DFT results

formula	symmetry	system	method	result
BSe	-	sheet, two layers, turned 180°, Se over Se	r2SCAN+D3(BJ)	calculated band gap 2.79 eV
Cs2NiRhS4	P2/c, monoclinic	2 + 2 superlattice	DFT-PBEsol	volume 21.2 Å³/atom
Cr2Ir2CoNi	P-1, triclinic	2 + 2 superlattice	DFT-r2SCAN	formation energy 0.02 eV/atom
Ti2Fe2Ni2GaAl	P-4m2	-	SevenNet-0 (machine-learned potential)	formation energy -0.57 eV/atom